DFT results

Task: estimate the DFT (r2SCAN) result for an O vacancy near the interface of orthorhombic HfO2(100) on amorphous SiO2 (3.0 Å into the orthorhombic HfO2 from interface 2, at a site bonded to 4 Hf, Fermi level at the VBM of orthorhombic HfO2, against O2 molecules) (remark: one site in one model; not checked against measurements).
Answer: ΔE_f, charge state +1 3.27 eV, ΔE_f, charge state 0 6.54 eV, ΔE_f, charge state -1 11.05 eV and ΔE_f, charge state -2 15.32 eV

Task: estimate the r2SCAN on HSE06 geometries result for a complex of a Ti substitutional on Si and a N substitutional on C in 4H-silicon carbide (P63mc) (4H polytype, charge 0, spin 1/2, on the hexagonal site of C and the quasi-cubic site of Si, about Cs symmetry, nucleus: Si with 4 C at 1.85 to 1.91 Å, 3.22 Å from the atom with the most spin, mean of 2 alike).
Answer: spin-up minus spin-down electron count in the atom's Voronoi cell 0.007 electrons

Q: What does DFT (PBEsol) give for an adsorbed 2-atom Co cluster on clean, nonhydroxylated bixbyite In2O3(111) (putative global minimum, including any reaction with the surface) (remark: the same calculation in r2SCAN+rVV10 missed its lab check; it reacts with the surface, and a lower structure may well be missing)?
A: The E_b = [n E_adatom/slab − E_cluster/slab − (n − 1) E_slab]/n is 0.01 eV, the ΔE per atom relative to bulk metal is 1.59 eV and the E_bind per atom, free-atom reference (positive = stable) is 4.23 eV.

Task: estimate the hybrid DFT (HSE06) result for V_Ga near the SiO2/Al0.25Ga0.75N interface on the polar faces of Al0.25Ga0.75N (1.2 Å inside Al0.25Ga0.75N from its N-polar (000-1) interface with SiO2 (interface 2), bonded to 4 N) (remark: one site in one model; this method missed its lab check).
Answer: isotropic hyperfine coupling constant A_iso of the 14N nucleus with the most spin density, charge state 0 24.0 MHz

Task: estimate the DD-PBE0 on HSE06 geometries result for a Rh substitutional on Si in beta-silicon nitride (charge 0, spin 1/2, about Cs symmetry, nucleus: Si with 4 N at 1.69 to 1.74 Å, 3.13 Å from the atom with the most spin, mean of 2 alike) (remark: the isotropic part lacks core polarization).
Answer: ²⁹Si isotropic hf coupling (A_xx + A_yy + A_zz)/3 -20.8 MHz and ²⁹Si dipolar hyperfine coupling T (A∥ = a_iso + 2T) -1.75 MHz

Q: What does ωB97M-V//r2SCAN+rVV10 give for a neutral Pb atom on Si's site in clean 2×1 Si(001) with all top-layer sites occupied by arsenic (cell cross-section 2.36 nm² parallel to the surface) (remark: r2SCAN+rVV10 missed its lab check; includes a rearrangement of the surface)?
A: The segregation energy to the 3rd atomic layer from the 9th, under a dimer row (negative = energetically favored) is 0.40 eV.

Q: What does r2SCAN+rVV10 give for S adsorbed on clean W(110), coverage 1.2 nm⁻² (simulation cell with a 0.85 nm² cross-section parallel to the surface) (remark: from a provisional projection)?
A: The ⟨ICOHP⟩ of S–W bonds, added S bound to 4 W is -2.66 eV and the average S–W ICOBI of added S atoms coordinated to 4 W is 0.43.

Q: What does DD-PBE0 on HSE06 geometries give for Ti on Zr's site in monoclinic ZrO2 (P21/c) (charge -1, spin 1/2, about C1 symmetry, nucleus: Ti with 7 O at 2.03 to 2.34 Å, part of the defect and with the most spin) (remark: transition-metal guests' couplings missed their lab check; the orbital term is left out, and may be large)?
A: The ⁴⁷Ti anisotropic hyperfine coupling b (A∥ = a + 2b) is 16.3 MHz.

Task: estimate the LAK ΔSCF on r2SCAN geometries result for an O atom (neighbours Ga at 1.92 Å (which has 4 O), In at 2.15 Å (5 O), In at 2.25 Å (6 O), In at 2.34 Å (6 O); 3.96 Å from the defect) at an O vacancy (charge +2; the missing O was bonded to 1 In and 2 Ga; nearest metals Ga at 2.1 Å, In at 2.3 Å, Ga at 2.4 Å, Ga at 3.0 Å and In at 3.5 Å) in amorphous oxide of In and Ga in the atomic ratio 1:1 (remark: not checked against measurements; a learned potential made the glass; without the cell's charged background, about 0.2 eV higher per unit of positive charge).
Answer: XPS chemical shift ΔE_b of the O 1s level relative to its mean in the defect-free film 0.20 eV

Task: estimate the harmonic transition-state theory on rev-vdW-DF2 result for BH3* + I* → BH2* + HI* on Mo(321) (6.3 I/nm² precoverage) (1.11 nm² of surface per periodic cell) (remark: this method missed its lab check on clean surfaces' barriers; the barrier may be too high, as the path starts above the reactants' lowest state; the layer rearranges into a higher form than its reference, and a lower one may exist).
Answer: log₁₀(k_1/s⁻¹), forward step, per site with θ = 1 for each adsorbed reactant, T = 200 °C -8.7, log₁₀(k_1/s⁻¹), forward step, per site with θ = 1 for each adsorbed reactant, T = 300 °C -4.8 and log₁₀(k_1/s⁻¹), forward step, per site with θ = 1 for each adsorbed reactant, T = 400 °C -2.1

Task: estimate the optB86b-vdW on r2SCAN geometries result for an Os substitutional on Nb in cubic NbC (niobium carbide) (Fm-3m) (chemical potentials bounded by the elemental phases or spontaneous vacancy formation, competing compounds not considered) (remark: not checked against measurements).
Answer: solution energy of Os under Nb-rich conditions, relative to bulk Os 2.57 eV and solution energy of Os under C-rich conditions, relative to bulk Os 2.45 eV

Q: What does DFT (r2SCAN) give for an O atom (bonded to 3 In; 1.47 Å from the defect) at interstitial H (charge -1; as a hydroxyl; nearest metals In at 2.3 Å, In at 2.4 Å, In at 2.7 Å, In at 2.9 Å and In at 2.9 Å) in amorphous oxide of In and Ga in the atomic ratio 3:1 (remark: not checked against measurements; a learned potential made the glass; metals trap two of the electrons, and in HSE06 such forms are almost never as stable as charge +1; without the cell's charged background, about 0.2 eV higher per unit of positive charge; with the core hole its sign may differ)?
A: The initial-state O 1s core-level shift (CLS) from the mean O binding energy in the defect-free film is -0.35 eV and the initial-state O 1s core-level binding energy shift relative to the same atom in the defect-free structure is -0.56 eV.

Q: What does PBEsol on r2SCAN+rVV10 geometries give for N in place of O at the 180° domain wall on (010) in polar orthorhombic (Pca21) Hf0.5Zr0.5O2 (with the tetragonal pattern kept and the polar layers in register, cations ordered in planes that alternate along c, at -1% biaxial strain across the polar axis, charge -1, defect at (0.25, 0.75, 0.25) of the non-polar parent's cell, 3-fold O site, one defect per 53 Å² of wall, wall moving with oxygen staying in its cation tetrahedron) (remark: not checked against measurements)?
A: The domain-wall motion barrier without the defect, for the same wall area is 0.080 eV.

Q: What does collision theory for hard spheres 5 Å across give for the gas-phase ligand exchange SnCl2 + AlH(CH3)2 → SnHCl + Al(CH3)2Cl (remark: not checked against measurements; no saddle was found, and the real rate may be far lower)?
A: The log10 of an upper bound on the high-pressure-limit rate coefficient in cm³ molecule⁻¹ s⁻¹ at 100 °C is -9.5, the log10 of an upper bound on the high-pressure-limit rate coefficient in cm³ molecule⁻¹ s⁻¹ at 200 °C is -9.4, the log10 of an upper bound on the high-pressure-limit rate coefficient in cm³ molecule⁻¹ s⁻¹ at 300 °C is -9.4 and the log10 of an upper bound on the high-pressure-limit rate coefficient in cm³ molecule⁻¹ s⁻¹ at 400 °C is -9.4.

Task: estimate the RPBE//r2SCAN+rVV10 result for the etch step (*Ge)GeH2Cl + H2O(g) → *GeH + GeH2Cl(OH)(g) (H2O breaking the last Ge-Ge back bond) on H-terminated Ge(111) (one H per surface Ge atom) (computational cell spanning 1.25 nm² in the surface plane) (remark: not checked against measurements).
Answer: energy of adsorption before reaction (negative = favourable) 0.00 eV, E(separated products) − E(separated reactants) 0.13 eV, energy change on forming the adsorbed products from the separated reactants 0.27 eV and desorption energy of the gas-phase product -0.14 eV

Task: estimate the r2SCAN+rVV10 result for the etch step (*Si)(*SiF)2SiF + Cl(g) → (*Si)(*SiF)SiClF + *SiF• (Cl• breaking the Si-Si chain bond) on F-terminated Si(110) (one F per surface Si atom) (computational cell spanning 1.25 nm² in the surface plane) (remark: other bonds change too; the saddle covers only a later part of the step; the saddle may be that of another motion).
Answer: zero-point correction to the activation barrier (from the start of the path) 0.01 eV